Simulation summary

Task: estimate the r2SCAN+rVV10 result for monoclinic NiMo3Te3 in P21/m, #11.
Answer: volume 24.2 Å³/atom

Q: What does r2SCAN+rVV10 give for orthorhombic Co2RhSb3 in Immm, #71?
A: The magnetic moment is 0.00 μB per atom.

Q: What does a fit to the RPA's screening (on r2SCAN's bands) give for KGaTe2 in I4/mcm?
A: The screening wave vector is 1.14 Å⁻¹.

Q: What does r2SCAN meta-GGA give for monoclinic BaCr2Te4 in P21/m, #11?
A: The volumetric mass density is 5.43 g/cm3, the energy above the convex hull of competing phases is 25 meV per atom and the E_coh is 3.49 eV per atom.

Q: What does r2SCAN meta-GGA give for tetragonal La3ZrN4 in I41/acd, #142?
A: The computed energy gap is 0.00 eV.

Task: estimate the r2SCAN meta-GGA result for a (110)-oriented tetragonal Zr5Os3C surface in P4/mmm, #123.
Answer: surface formation energy 2.08 J m⁻²

Task: estimate the r2SCAN meta-GGA result for Y2Ti2Si3 in C2/c.
Answer: maximum local magnetic moment 1.09 μ_B, magnetization 0.14 T and abs((N_↑ − N_↓)/(N_↑ + N_↓)) at E_F 5 %

Task: estimate the r2SCAN meta-GGA result for trigonal GaMo3N5 in P31m, #157 (remark: the magnetic order is undecided).
Answer: maximum local magnetic moment 0.18 μ_B, magnetization 0.01 T, abs((N_↑ − N_↓)/(N_↑ + N_↓)) at E_F 63 % and energy change from FM to the most stable non-FM ordering 0.0 meV per magnetic atom